Simulation summary

monoclinic HfO2 (P21/c, monoclinic), Ba_Hf-N_O pair; r²SCAN (remark: Ba_Hf–N_O(0) has rearranged away from the named sites; the host may rearrange around Ba_Hf–N_O(0)); metastable transition level above valence band (+1/0): 1.14 eV; metastable transition level above valence band (0/-1): 1.20 eV